DFT results

When Li-doped Zn$_{0.67}$Mg$_{0.33}$O in the planar-constrained layered hexagonal phase (4.17% cation substitution, compensating vacancies at 2.08% of O sites) (unstressed, disorder represented by a single Zn$_{30}$Mg$_{16}$Li$_2$O$_{47}$ quasirandom cell) is calculated with HSE06 on r2SCAN+rVV10 geometries (remark: not checked against measurements), the valence-band-edge shift from the wurtzite phase, referenced to the anions is 0.35 eV and the ΔE$_c$ relative to wurtzite (anion-aligned) is 0.05 eV.